First-principles data

compound	case	functional	remark	onset of the O K-edge absorption (where the cross-section reaches 0.25 Mb) [eV]	centroid of the O K-edge absorption (over 528 to 548 eV) [eV]	peak energy of the O K-edge absorption (1st of 4 peaks) [eV]	peak energy of the O K-edge absorption (2nd of 4 peaks) [eV]	peak energy of the O K-edge absorption (3rd of 4 peaks) [eV]	peak energy of the O K-edge absorption (4th of 4 peaks) [eV]
amorphous InGaZnO4 of low density (5.53 g/cm³)	O atom (neighbours Ga at 1.90 Å (which has 5 O), In at 2.25 Å (6 O), In at 2.25 Å (6 O), In at 2.32 Å (5 O)), defect-free, quenched sample 1, 1 eV broadening, energy scale calibrated to ZnO's measured peak	r2SCAN with a full core hole	such values missed their lab check; a learned potential made the glass	531.55	538.78	533.0	534.8	539.0	546.4